First-principles data

At the r2SCAN level, an O vacancy in amorphous InGaZnO4 (168-atom sample no. 8, Fermi level at the conduction band minimum, against ½O2) (remark: a learned potential made the glass; not checked against measurements; corrected for the glass's own relaxation) shows an E_form (q = +2, most stable site) of 2.05 eV.

According to ωB97M-V without VV10//ωB97X-D3(BJ), gaseous i-C3F7I (name: heptafluoro-2-iodopropane) has a permanent dipole moment of 1.27 D.

According to PBEsol on r2SCAN geometries, a Ti-on-Mo substitution (TiMo) in MoN (space group Pnma, No. 62) (remark: not checked against measurements; the perfect host can distort, which makes this less sure) has a defect formation energy of dissolved Ti, chemical potentials fixed by bulk Ti and bulk Mo of -2.41 eV.

According to rev-vdW-DF2, the band of the antisymmetric C-H stretch of CH3 bonded to C (2 modes per cell) at the reacting site after the step OH* + EtSH → SEt* + H2O on hydroxylated monoclinic HfO2(-111), with 2.3 terminal OH and 2.3 bridging OH per nm² (1.3 nm² cell) (remark: the product may have lower forms) has a mean bond distance of the stretching bonds of 1.103 angstrom.

According to rev-vdW-DF2, the surface reaction SiH₂Cl₂* → SiHCl₂* + H* on the Si-terminated MnP-type RhSi(011) surface (axes b < a < c) (remark: not checked against measurements) has a reaction energy at infinite separation of the adsorbed species of -1.27 eV.

According to binary-encounter-Bethe (BEB) theory on Hartree-Fock orbitals with an ωB97M-V threshold, gaseous GaMe2(nBu) (name: butyldimethylgallium) (remark: not checked against measurements) has a total electron-impact ionization cross section at 70 eV of 19.7 Å², a total electron-impact ionization cross section at 100 eV of 19.2 Å², a total electron-impact ionization cross section at 200 eV of 15.3 Å², a total electron-impact ionization cross section at 500 eV of 9.11 Å² and a total electron-impact ionization cross section at 1000 eV of 5.59 Å².

At the rev-vdW-DF2//r2SCAN+rVV10 level, trimethyl(pyrrolidino)silane adsorbed on amorphous SiO2 with 4.1 F per nm² (coverage 0.69 per nm², intact) (remark: not checked against measurements; one small patch, and a learned potential made the glass; the surface is metastable, as it has a lower form) shows an adsorption energy, defined as E(adsorbate/surface) − E(surface) − E(free adsorbate) of -0.59 eV.

According to PBEsol + Boltzmann transport with a constant mean free path, PtPb₂ (space group I4/mcm, No. 140) (cell and coordinates from the r²SCAN meta-GGA) (remark: not checked against measurements) has a Δρ⊥/ρ0 (orbital, averaged over three axes, Bλ = 100 T·nm) of 3.0 %, a Δρ⊥/ρ0 (orbital, averaged over three axes, Bλ = 1000 T·nm) of 73 %, an orbital magnetoresistance with field parallel to current (average of three axes, B times mean free path = 100 T nm) of 1.9 % and an orbital magnetoresistance with field parallel to current (average of three axes, B times mean free path = 1000 T nm) of 29 %.

According to ωB97M-V/SMD//B3LYP-D4, the breaking of the Si-O bond in a cluster model of SiO₂, Si(OSiH₃)(OH)₂-OSiH₃, on reaction with HF in the aqueous phase (1 further explicit water, etchant at 1 mol/L, associative path) (remark: this method missed its lab check) has an electronic energy of the reactant complex relative to the isolated reactants of -24.7 kJ/mol, an electronic energy ΔE of transition state 1 (2 hydrogen transfers and Si–F bond formation) referenced to the free reactants of 18.7 kJ/mol, an electronic energy change from the separated reactants to the first intermediate (adduct) of -34.4 kJ/mol, a relative electronic energy of TS2 (2 H transfers, separated reactants as zero) of 5.5 kJ/mol, an electronic energy of the addition intermediate Int2 relative to the separated-reactant asymptote of -20.0 kJ/mol and an electronic energy of TS3 (Si-O bond cleavage) relative to the separated reactants of -16.7 kJ/mol.

According to ωB97M-V//ωB97X-D3(BJ), gas-phase bond cleavage in MoOF₃⁻ yielding MoOF₂ + F⁻ (remark: not checked against measurements) has an E_diss at 0 K of 3.65 eV.

According to r2SCAN+rVV10, one Ne atom in hydrogenated amorphous carbon (a-C:H) with 36% H (modelled as C96H54) (at one cell's bottleneck, centred 1.65 Å from the nearest atom of the undisturbed glass, closest contact Ne to H 1.85 Å) (remark: not checked against measurements; the glass is a bond-switching model) has an activation energy of permeability (peak of the lowest-barrier path across the glass, gas-phase reference) of 0.78 eV, an activation energy for diffusion, from the most stable site to the top of the easiest path through the glass of 0.92 eV and a ΔZPE (permeation barrier) of 0.03 eV.

At the r2SCAN level, an O atom (bonded to 1 Ga and 3 Zn; 3.87 Å from the defect) at an O vacancy (charge +2; the missing O was bonded to 1 In, 1 Ga and 2 Zn; nearest metals Zn at 2.0 Å, Ga at 2.1 Å, In at 2.3 Å, Zn at 2.8 Å and Zn at 3.0 Å) in amorphous In-Ga-Zn oxide (In:Ga:Zn = 5:1:6) (remark: not checked against measurements; a learned potential made the glass; without the cell's charged background, about 0.2 eV higher per unit of positive charge; with the core hole its sign may differ) shows an initial-state chemical shift of the O 1s binding energy from its mean in the defect-free film of 0.43 eV and an initial-state oxygen 1s core-electron binding energy minus that of the same atom without the defect of 0.15 eV.

According to r2SCAN, a pair made of a native N interstitial and a Sn-on-Ga substitution (Nᵢ–Sn_Ga) in hexagonal GaN (charge 0, atom: N with 1 N at 1.57 Å, 2 Ga at 1.83 to 2.00 Å and 1 Sn at 2.08 Å, part of the defect) has a QTAIM atomic charge of N in the ground state of -1.19 e and a change in N Bader charge relative to the perfect crystal of 0.42 e.

According to harmonic transition-state theory on RPBE//rev-vdW-DF2, splitting of CH₃CH* into co-products CH₃* and CH* on the (211) face of iridium has a log10(k1/s⁻¹), forward step, T = 200 °C of 1.8, a log10(k1/s⁻¹), forward step, T = 300 °C of 3.7, a log10(k1/s⁻¹), forward step, T = 400 °C of 5.1 and a lg(k_rev/s⁻¹) at 300 °C, site-normalised, unit coverages of 1.9.

At the optB88-vdW//rev-vdW-DF2 level, Ru(cyclo[CCHCHCHCH]) adsorbed on Ru(0001) precovered with 3.9 CN per nm² (1.02 nm² cell) (remark: the same calculation in rev-vdW-DF2 missed its lab check on clean surfaces; it binds differently on the clean surface) shows a change in E_ads with respect to the pristine surface (positive = less strongly bound) of -0.25 eV.

At the harmonic transition-state theory on r2SCAN+rVV10//rev-vdW-DF2 level, AlHI* → AlH* + I* on Al/Ir-terminated IrAl(110) (remark: the same calculation in rev-vdW-DF2 missed its lab check on barriers; a bond is so stretched that an adsorbate may be little more than its pieces; the barrier may be far too high, as the path may not begin at the reactant's lowest pose; DFT didn't follow the whole path; the saddle is mainly another motion than the bond's breaking) shows a log10(k1/s⁻¹), forward step, T = 200 °C of 2.7, a log10(k1/s⁻¹), forward step, T = 300 °C of 4.4 and a log10(k1/s⁻¹), forward step, T = 400 °C of 5.6.